Computed values

Calculations on the silicon atom hop along the Si⁰–Si¹⁺–O path in model A of the Si(111)–SiO₂ interface (entry 19, with Si–Si length 2.30 Å and Si–O–Si bond angle 135°) with PET-MAD (a learned potential) yield a formation energy relative to the atom in crystalline Si of 2.79 eV and a migration barrier of 0.0551 eV.